Computed values

Within GGA-PBEsol, monoclinic K2Cd2OSe2 (space group C2/m, No. 12) (-3% biaxial strain in the (010) plane) (remark: without LO-TO splitting) is found to have a highest optical phonon frequency at Γ of 596 1/cm. Within r²SCAN, monoclinic Sn3Si4C3 (space group Cm, No. 8) is found to have a density of states N(E) averaged over approximately E_F ± 0.4 eV of 0.168 states/eV per atom.